First-principles data

A (100)-oriented surface of L10 TiGa was studied in DFT-r2SCAN, where its surface energy γ equals 1.9 J m-2. Within DFT-r2SCAN, a (10-14)-oriented surface of Sr2Mg7 (space group R-3m) is found to have a surface energy γ of 0.7 J m-2. A (112)-oriented surface of LuVO4 (space group Cmcm) was studied in DFT-r2SCAN, where its surface energy γ equals 0.8 J m-2. Within DFT-r2SCAN, a (0001)-oriented surface of MgZrO3 (space group R-3) is found to have a surface energy γ of 1.1 J m-2. A (111)-oriented surface of ZrCu6Si2 (space group P4/mmm) was studied in RPBE, where its surface energy γ equals 1.2 J m-2. The (100) surface of YRh3P2 (space group C2/m) was studied in DFT-r2SCAN, where its surface energy γ equals 1.6 J m-2. Within DFT-PBEsol, the (001) surface of Sr5Sn2Bi (space group I4/mcm) is found to have a surface energy γ of 0.5 J m-2. A (001)-oriented surface of Zr6CN2 (space group P4_2/mnm) was studied in DFT-r2SCAN, where its surface energy γ equals 2.3 J m-2. A (10-10)-oriented surface of BaIn2P2 (space group P6_3/mmc) was studied in r2SCAN+rVV10, where its surface energy γ equals 0.8 J m-2. A (100)-oriented surface of Sc4C3 (space group I-43d) was studied in r2SCAN+rVV10 (remark: may be polar), where its surface energy γ equals 2.4 J m-2. Within DFT-r2SCAN, a (021)-oriented surface of MgZr8 (space group Cmcm) (remark: perhaps lowered by a distortion) is found to have a surface energy γ of 1.7 J m-2. A (411)-oriented surface of CuAl8 (space group I4/mmm) was studied in DFT-r2SCAN, where its surface energy γ equals 1.0 J m-2. A (201)-oriented surface of Ni5IrGa2 (space group Pbam) was studied in DFT-r2SCAN, where its surface energy γ equals 1.8 J m-2. Within DFT-r2SCAN, a (001)-oriented surface of alpha-ZnMoO4 is found to have a surface energy γ of 0.4 J m-2. A (001)-oriented surface of ScNiZn (space group Cmcm) (no spin) was studied in DFT-r2SCAN, where its surface energy γ equals 1.6 J m-2. Within DFT-r2SCAN, a (112)-oriented surface of Sr5La6Nb4O24 (space group I4_1/a) is found to have a surface energy γ of 1.0 J m-2. Within DFT-r2SCAN, a (100)-oriented surface of ZrTaNi6 (space group Pmma) (no spin) is found to have a surface energy γ of 2.2 J m-2. Within r2SCAN+rVV10, a (10-1)-oriented surface of pavonite (AgBi3S5) is found to have a surface energy γ of 0.6 J m-2. Within DFT-r2SCAN, a (111)-oriented surface of CaMgPt2P2 (space group Pmc2_1) is found to have a surface energy γ of 1.1 J m-2. Within DFT-r2SCAN, a (21-31)-oriented surface of Er3CuGa2Al3 (space group P-62m) is found to have a surface energy γ of 1.5 J m-2. A (121)-oriented surface of MgRh3 (space group Imm2) was studied in DFT-r2SCAN, where its surface energy γ equals 2.0 J m-2. The (311) surface of Mn15Ni16Ru (space group Fm-3m) was studied in DFT-r2SCAN, where its surface energy γ equals 2.2 J m-2. A (21-31)-oriented surface of Dy2Cu12Ga5 (space group R-3m) was studied in DFT-r2SCAN, where its surface energy γ equals 1.4 J m-2. Within DFT-r2SCAN, a (001)-oriented surface of ZnSnAsP (space group I2_12_12_1) is found to have a surface energy γ of 0.7 J m-2. Within DFT-r2SCAN, a (112)-oriented surface of SrPdCd4 (space group Cmcm) is found to have a surface energy γ of 0.7 J m-2. The (001) surface of Hf3Co (space group Cmcm) was studied in DFT-r2SCAN, where its surface energy γ equals 2.0 J m-2. Within DFT-r2SCAN, the (11-1) surface of TaVC (space group P21/m) is found to have a surface energy γ of 2.5 J m-2. A (11-20)-oriented surface of B4 MgSe was studied in DFT-r2SCAN, where its surface energy γ equals 0.5 J m-2. Within r2SCAN+rVV10, a (100)-oriented surface of ordered ZnGeSb0.5As1.5 (space group C2) is found to have a surface energy γ of 0.8 J m-2. The (11-23) surface of AlB2-type MnB2 (space group P6/mmm) was studied in DFT-r2SCAN, where its surface energy γ equals 2.1 J m-2. Within DFT-r2SCAN, a (110)-oriented surface of Ba2DyBiO6 (space group Fm-3m) is found to have a surface energy γ of 1.2 J m-2. Within DFT-r2SCAN, a (101)-oriented surface of TaV2C (space group Cm) is found to have a surface energy γ of 2.2 J m-2.